Simulation summary

[DD-PBE0 on HSE06 geometries] silicon, substitutional niobium, charge 0, spin 1/2, about D2d symmetry, nucleus: Si with 3 Si at 2.34 to 2.35 Å and 1 Nb at 2.51 Å, 2.51 Å from the atom with the most spin, mean of 4 alike (remark: the isotropic part lacks core polarization): A_iso(²⁹Si) = 26.8 MHz, anisotropic ²⁹Si hyperfine constant b (A∥ = a + 2b) = 1.03 MHz
[DD-PBE0 on HSE06 geometries] beta-silicon nitride, silicon-site phosphorus neighboring nitrogen-site carbon, charge +1, spin 1/2, on the N site with 3 Si at a mean 1.73 Å, about Cs symmetry, nucleus: Si with 4 N at 1.73 to 1.75 Å, 3.4 Å from the atom with the most spin, mean of 2 alike (remark: the isotropic part lacks core polarization): A_iso(²⁹Si) = 2.31 MHz, anisotropic ²⁹Si hyperfine constant b (A∥ = a + 2b) = -0.48 MHz
[r2SCAN on HSE06 geometries] 4H-silicon carbide, carbon monovacancy neighboring silicon-site phosphorus, 4H polytype, charge +2, spin 1/2, on the quasi-cubic site of C and the quasi-cubic site of Si, about C3v symmetry, nucleus: Si with 4 C at 1.88 to 1.89 Å, 4.43 Å from the atom with the most spin, mean of 3 alike (remark: the isotropic part lacks core polarization): A_iso(²⁹Si) = -6.46 MHz, anisotropic ²⁹Si hyperfine constant b (A∥ = a + 2b) = -0.32 MHz